First-principles data

monoclinic CoCr3Cl12 (C2/m, monoclinic) / r2SCAN+U+rVV10 (remark: the magnetic order is undecided) / maximum local moment m_max: 2.74 Bohr magnetons / volume magnetization μ0M: 0.30 T / magnetic energy difference ΔE = E_other − EFM (lowest-energy other order): 0.0 meV per magnetic atom
Cu2RuCl5 (Cm) / revTPSS (remark: the magnetic order is undecided) / maximum local moment m_max: 0.41 Bohr magnetons / volume magnetization μ0M: 0.07 T / absolute DOS spin polarization at EF: 70 % / magnetic energy difference ΔE = E_other − EFM (lowest-energy other order): 6 meV per magnetic atom